At the scalar-relativistic r2SCAN level, an isolated pair of neutral As and Os atoms (lowest electronic state found, relative to the separate atoms) (remark: not checked against measurements; lacks spin-orbit coupling, which matters here) shows a pair interaction energy at an interatomic distance of 1 Å of 192.0 eV, a pair interaction energy at an interatomic distance of 1.1 Å of 120.1 eV, a pair interaction energy at an interatomic distance of 1.2 Å of 74.61 eV, a pair interaction energy at an interatomic distance of 1.3 Å of 46.11 eV, a pair interaction energy at an interatomic distance of 1.4 Å of 27.52 eV and a pair interaction energy at an interatomic distance of 1.5 Å of 15.12 eV.

At the HSE06 on r2SCAN geometries level, an In atom (neighbours O at 2.10, 2.11, 2.11, 2.14 and 2.28 Å; nearest metal Zn at 3.11 Å; 4.27 Å from the defect) at interstitial H (charge 0; as H on metal; nearest metals Zn at 1.7 Å, In at 2.0 Å, Zn at 3.1 Å, In at 3.2 Å and Ga at 3.3 Å) in amorphous In-Ga-Zn-O (In:Ga:Zn = 2:1:2) (remark: a learned potential made the glass; the structure isn't a minimum in HSE06; this method's Ga and In couplings were 30 to 70% too small in two measured radicals; the isotropic part lacks core polarization; this form is never the stable one in HSE06) shows an isotropic ¹¹⁵In HFCC of -99.0 MHz, a weakest principal hyperfine coupling to the indium-115 nucleus of -96.0 MHz, a principal hyperfine parameter A_ii of ¹¹⁵In (second largest in magnitude) of -100 MHz and a principal value of A(¹¹⁵In) with the largest magnitude of -101 MHz.

According to r2SCAN+rVV10, wurtzite AlN with 4.17% Fe on the cation sublattice (zero stress, one Al46Fe2N48 special quasirandom structure (SQS)) has a piezoelectrically stiffened longitudinal sound velocity along the c axis of 10.96 km/s.

According to CCSD(T)//ωB97X-D3(BJ), vapor-phase Os(OH) splitting into one osmium atom and OH (remark: not checked against measurements; includes a large, rough spin-orbit shift) has a bond dissociation energy at 0 K of 3.51 eV.

At the HSE06 level, nickel on the aluminum site (Ni(Al)) in 2H-aluminum nitride (charge q = 0, 2S = 3) shows an on-site IFC of Ni (softest axis) of 15.5 eV/Å², a middle eigenvalue of the on-site force-constant matrix of Ni of 16.8 eV/Å² and an on-site force constant of Ni along the stiffest direction of 16.8 eV/Å².

At the transition-state theory on optB88-vdW//r2SCAN+rVV10 level, MoO2Cl2 adsorbed on a full inhibitor layer of 3-hexyne (bound by hexyne → C6H9* + ½ H2; 3.2 per nm²) on bare Ru(0001) (1.57 nm² cell) (remark: not checked against measurements; with estimated vibrations) shows an Arrhenius parameter E_a of molecular desorption at 400 °C of 0.57 eV, a base-10 logarithm of the rate constant for desorption of the intact molecule in s⁻¹ at 250 °C of 10.9, a base-10 logarithm of the rate constant for desorption of the intact molecule in s⁻¹ at 400 °C of 12.1 and a base-10 logarithm of the rate constant for desorption of the intact molecule in s⁻¹ at 550 °C of 12.9.

At the r2SCAN-D4/SMD//B3LYP-D4 level, HF attack on a SiF3-OSiH3 cluster representing SiO2 with Si–O bond rupture in aqueous medium (3 additional explicit water molecules, 1 M etchant, associative mechanism) (remark: this method missed its lab check) shows a G_rel of TS4 (Si-O scission, H transfer, T = 25 °C, isolated reactants as zero) of 21.6 kJ mol⁻¹ and a product-complex free energy at 25 °C, referenced to the free reactants of -3.2 kJ mol⁻¹.

At the r2SCAN level, an O atom (bonded to 1 Ga and 3 Zn; 2.91 Å from the defect) at an O vacancy holding one H (charge -1; as H on metal; the missing O was bonded to 2 Ga and 1 Zn; nearest metals Ga at 1.7 Å, Zn at 1.8 Å, Ga at 2.5 Å, Zn at 3.1 Å and Zn at 3.3 Å) in Ga-Zn-O in the amorphous phase (Ga:Zn at. ratio 1:5) (remark: not checked against measurements; a learned potential made the glass; metals trap two of the electrons, and in HSE06 such forms are almost never as stable as charge +1; without the cell's charged background, about 0.2 eV higher per unit of positive charge; with the core hole its sign may differ) shows an initial-state contribution to the O 1s binding energy shift from the average over O atoms in the defect-free film of -0.22 eV and an O 1s binding energy shift without final-state effects, relative to the same atom in the absence of the defect of -0.27 eV.

At the HSE06 level, an oxygen vacancy defect (v(O)) in rock-salt magnesium oxide (energetically preferred configuration in each charge state) (remark: not checked against measurements) shows a defect relaxation volume in charge state +1 at E_F = E_VBM of 2.6 Å³ and a relaxation volume (charge state +1, electron reservoir at the CBM) of 12.9 Å³.

According to B2GP-PLYP-D3(BJ)//ωB97X-D3(BJ), the gas-phase dissociative electron attachment e⁻ + Ru(acac)(CO) → Ru(acac)⁻ + CO (acac: acetylacetonato) (remark: not checked against measurements) has a thermochemical threshold at 0 K of 2.00 eV.

At the r2SCAN+rVV10 level, a Si atom (in H9NSi3; bonded to 2 H and N, and to N of the surface) of reacted trisilylamine (rearranged) on TiN(100) (clean surface) (adsorbate coverage of 0.86 per nm²) (remark: other products may be lower) shows a shortest Si-H bond distance of 1.48 Å, a maximum Si–H bond length of 1.54 Å, a silicon–nitrogen bond length of 1.73 Å, a bond length between adsorbate Si and surface N of 1.73 Å and a height z (z = 0 at the top heavy atom of the adsorbate-free surface) of 1.8 Å.

According to PBEsol, Y3Cu4Sn4 (Immm) (r²SCAN geometry, a < b < c setting) has an average Fermi velocity of 6.28 ×10⁵ m/s.

At the r2SCAN-D4//ωB97X-D3(BJ) level, the gas-phase dissociative electron attachment e⁻ + AlMe(acac) → Al(acac)⁻ + CH3 (acac: acetylacetonato) (remark: not checked against measurements) shows a thermochemical threshold at 0 K of 1.21 eV.

At the DD-r2SCAN level, a defect pair of niobium on the hafnium site and an oxygen vacancy defect (Nb(Hf)–v(O)) in monoclinic hafnium oxide (O sublattice position coordinated by 3 Hf atoms, mean separation 2.08 Å, total spin magnetization 0 μB (charge state +3), 1 μB (charge state +2)) (remark: the pair isn't bound at some charges; the host also self-traps holes; such values missed their lab check) shows a vertical transition energy for radiative hole capture, initial charge state +2 of 2.31 eV and a vertical photoionization energy for hole emission from charge state +3 of 4.60 eV.

At the ωB97M-V//ωB97X-D3(BJ) level, the gas-phase dissociation V(NH2)2⁺ → V(NH2) + NH2⁺ (remark: not checked against measurements) shows a ΔE_diss(0 K) of 7.87 eV.

At the r2SCAN+rVV10 level, the reaction CH3* + H* → CH4(g) (recombinative desorption) at two bonded surface atoms (Ga-CH3 and N-H) on otherwise adsorbate-free GaN(11-20) surface (1.14 nm² surface cell) shows a transition-state interatomic distance of the C–H bond made in the reaction of 1.44 Å, a TS bond length of the Ga–C bond that is cleaved of 2.15 Å, a TS bond length of the N–H bond that is cleaved of 1.37 Å and a lower bound on the size of the imaginary frequency along the reaction coordinate at the TS of 1586 cm^-1.

According to PBEsol, Pd ad-cluster of 3 atoms on Si(111) with full H termination, one H to each top Si atom (putative global minimum, including any reaction with the surface) (remark: the same calculation in r2SCAN+rVV10 missed its lab check; it reacts with the surface, and a lower structure may well be missing) has a −E_form per atom of the adsorbed cluster, relative to isolated adatoms (positive = stable) of 0.15 eV, a per-atom energy with the bulk metal as zero of 0.43 eV and a per-atom atomisation energy of the adsorbed cluster into gas-phase atoms, leaving the clean slab of 4.01 eV.

According to r2SCAN+rVV10, an unsupported (001) nanosheet comprising 4 cationic layers of orthorhombic Pca21-Hf0.5Zr0.5O2 (each surface takes up 2 H2O per 26 Å² cell, polar direction c, Hf and Zr ordered in alternate layers, face polarities refer to the film as cut) (remark: this method missed its lab check; the film left that phase as it relaxed, and what it became depends on the search; rough, as the bare film leaves this phase) has a reaction energy per H2O taken up by the bare film (negative if exothermic) of -1.597 eV.

According to r2SCAN+rVV10, wurtzite AlN with Hf replacing Al at the 180° domain wall on (10-10) (IDB* zigzag wall, q = +1, 185 Å² of wall per defect, wall kept planar as it moves) (remark: not checked against measurements; uncorrected for its images' field, which can attract the wall) has a barrier to the wall stepping through the defect in the more favourable direction of 5.552 eV, an activation energy for the domain wall to step through the defect (harder direction) of 5.561 eV, a highest overall energy barrier for domain-wall motion past the defect in the easier direction of 6.052 eV and an overall barrier to wall passage through the defect, higher-barrier direction of 6.053 eV.

According to transition-state theory on optB88-vdW//r2SCAN+rVV10, the reaction O-[C3H9Si]* + Mo(NtBu)2(NMe2)2 → O-Mo(NtBu)2(NMe2)* + [C3H9Si]NMe2 (Mo(NtBu)2(NMe2)2 = bis(tert-butylimido)bis(dimethylamido)molybdenum) at a full inhibitor layer of (dimethylamino)trimethylsilane (bound by SiMe3(NMe2) + H* → SiC3H9* + C2H7N; 2.7 per nm²) on a-Al2O3 slab with 7.2 surface OH per nm² (10 Pa gas pressure, 1.11 nm² cell) (remark: not checked against measurements; crowded by its periodic images; one patch of a glass that a learned potential made; the slab has a lower form; with estimated vibrations) has a log10(r_net / s⁻¹) per site at 150 °C, competing reactions neglected of -19.2, a log10(r_net / s⁻¹) per site at 250 °C, competing reactions neglected of -16.6 and a log10(r_net / s⁻¹) per site at 350 °C, competing reactions neglected of -14.8.

At the one-shot HSE06 on r2SCAN+rVV10 orbitals and geometries level, an unsupported (101) nanosheet comprising 8 cationic layers of orthorhombic Pca21-ZrO2 (c as the polar axis, uptake of 1 H2O per surface plus transfer of 1 H⁺ from the positive to the negative surface, cell area 37 Å²) (remark: not checked against measurements; sensitive to the arrangement of H; the k-mesh can miss a band edge) shows an EA (bulk band edge, positive polar face) of 1.37 eV and an E_ea relative to the bulk conduction-band edge (negatively polarised face) of 1.81 eV.

At the LDA level, wurtzite AlN with 16.7% Gd on the cation sublattice ((0001)-oriented film at -2% biaxial strain, single Al40Gd8N48 special quasirandom structure) (remark: not checked against measurements) shows an ε_⊥(0) relative to c at fixed strain of 9.64 and a clamped static relative permittivity along the c axis of 11.36.

At the ωB97M-V/SMD//B3LYP-D4 level, HCl attack on an InCl2(H2O)-PH2 cluster representing InP with In–P bond rupture in aqueous medium (1 M pre-complexed etchant, +3 explicit H2O, new metal-ligand bond forms first) (remark: this method missed its lab check; includes the metal's uptake of water; the metal may hold too few waters) shows a Gibbs free energy of association of the separated reactants into the reactant complex at 25 °C of 15.9 kJ mol⁻¹, a G(TS1) − G(separated reactants) for In–Cl formation at 25 °C of 23.7 kJ mol⁻¹, a relative Gibbs energy of intermediate 1 (bond intact, new group other than H2O on the metal center, 25 °C, separated reactants = 0) of -16.0 kJ mol⁻¹, a G_rel of the 2nd TS (H transfer, 25 °C, reference: reactants at infinite separation) of 33.0 kJ mol⁻¹, a relative Gibbs energy ΔG of INT2 (bond uncleaved, incoming non-water group bound to the metal, 25 °C, separated reactants as zero) of -31.9 kJ mol⁻¹ and a TS3 free energy vs. free reactants (In-P bond rupture, 25 °C) of -17.6 kJ mol⁻¹.

According to DD-PBE0 on HSE06 geometries, a defect pair of nitrogen on the oxygen site and an oxygen vacancy defect (N(O)–v(O)) in IGZO (P2/m) (Ga and Zn ordered in rows, charge 0, spin 1/2, on the O site with 2 Ga and 2 Zn at a mean 1.99 Å and the O site with 2 Ga and 2 Zn at a mean 2.03 Å, about C1 symmetry, nucleus: Ga with 4 O at 1.90 to 2.07 Å, with the most spin) (remark: this charge is never the stable one; the isotropic part lacks core polarization) has a gallium-69 contact hyperfine constant of 1528 MHz and an axial hyperfine coupling constant b of ⁶⁹Ga (with A∥ = a + 2b) of 48.8 MHz.

At the r2SCAN with a full core hole level, an O atom (neighbours Zn at 1.93 Å (which has 4 O), Zn at 1.94 Å (4 O), In at 2.08 Å (5 O), In at 2.37 Å (6 O)) in amorphous In-Ga-Zn-O (In:Ga:Zn = 4:1:1) (quenched structure 1, no defects, broadening of 1 eV, energy axis shifted so the ZnO peak matches experiment) (remark: such values missed their lab check; a learned potential made the glass) shows a rising-edge energy at 0.25 Mb in the O K-edge absorption spectrum of 532.05 eV, a centre of gravity of the oxygen K-edge X-ray absorption spectrum over 528–548 eV of 538.45 eV, a 1st peak energy in O K-XANES (of 2 peaks) of 534.5 eV and an O K-edge absorption peak energy (2nd of 2 peaks) of 537.8 eV.

According to LAK + defect scattering theory, a fluorine interstitial defect (F(i)) in niobium trialuminide (I4/mmm) (Al3Ti-type structure) (remark: not checked against measurements; only the initial slope, as a whole at.% may add far less; may not be converged with the cell's size) has a Tr(Δρ_0)/(3c) (c → 0) of 39.0 μΩ cm per at.%.

According to ωB97X-D3(BJ), the transition state of the gas-phase ligand exchange Ru(EtCp)(dmpd) + AlH3 → RuH(dmpd) + AlH2(EtCp) (singlet path, step 1 of 2; dmpd: 2,4-dimethylpentadienyl) has a Ru-C bond length (bond that breaks during the reaction) of 2.17 Å, a MBO(Ru–C) for the bond broken during the reaction of 1.48, an Al-H bond length (bond that breaks during the reaction) of 1.60 Å, a MBO(Al–H) for the bond broken during the reaction of 0.77, a separation of the ruthenium and hydrogen atoms between which the reaction forms a bond of 2.35 Å and a Mayer bond order for the ruthenium–hydrogen bond established in the course of the reaction of 0.17.

At the ωB97M-V//ωB97X-D3(BJ) level, the gas-phase dissociative electron attachment e⁻ + Nb(NtBu)Cl → Nb(NtBu) + Cl⁻ (remark: not checked against measurements) shows a thermochemical threshold at 0 K of 1.21 eV.

According to r2SCAN, an Ag atom inserted into amorphous TaN (optimized from starting points in the largest free-volume pockets, avg. over sites) (remark: a learned potential made the glass) has a Bader charge of Ag at its equilibrium site of -0.01 e, a Bader volume of Ag at its equilibrium site of 17.5 Å³, a magnetic moment of Ag at its equilibrium site of 0.0 μB and a shortest Ag–X distance (X = any atom), relaxed geometry of 2.36 Å.

According to r2SCAN+rVV10//rev-vdW-DF2, AlH3Cl* ⟶ AlH3* + Cl* at the Al-terminated (110) facet of γ-phase TiAl (remark: the same calculation in rev-vdW-DF2 missed its lab check; a bond is so stretched that an adsorbate may be little more than its pieces; the saddle has no imaginary mode on a rigid slab; the slab's lower magnetic state isn't used) has an activation barrier relative to the adsorbed reactant of 0.92 eV.

According to rev-vdW-DF2, WOF4* + H* -> WOF3* + HF* on W (110) (remark: this method missed its lab check; the saddle is only one stage's, and another may be higher; a lower path, on which other bonds change too, may exist; DFT didn't follow the whole path) has an activation energy E_a (reference: reactants adsorbed separately) of 2.05 eV.

According to r2SCAN+rVV10, cubic zinc-blende GaN with 8.33% of the cations substituted by Li and 8.33% by Nb (zero stress, one Ga40Li4Nb4N48 special quasirandom structure (SQS)) has an ECN of N of 3.9 and a d_mean(N), bond length of 1.952 Å.